Simulation summary

| crystal | space group | method | density [g/cm³] | energy above competing phases [meV/atom] | cohesive energy [eV/atom] | states at Fermi level [per eV per atom] |
|---|---|---|---|---|---|---|
| Lu2Y5N6F2 | R-3m, rhombohedral | r2SCAN+rVV10 | 7.27 | 17 | 6.55 | 0.13 |